LaNa3Te3 in R-3; GGA-PBEsol; average volume per atom 34.7 Å³/atom
MnFeCoNi in I-4m2, at 3 GPa; LDA; average volume per atom 9.9 Å³/atom
Al4GaN5 in I-4; PET-OMat-S (machine-learned potential); average volume per atom 10.9 Å³/atom
Cs2I6LiV in P-3m1; vdW-DF2; average volume per atom 41.9 Å³/atom